Compound	Case	Functional	Remark	Lattice parameter a [Å]	Lattice constant c [Å]
layered hexagonal (held flat) AlN with Be on 16.7% of the cation sites and Ti on 16.7% of the cation sites	stress-free, one quasi-random Al32Be8Ti8N48 cell	PBEsol	not checked against measurements	3.270	4.194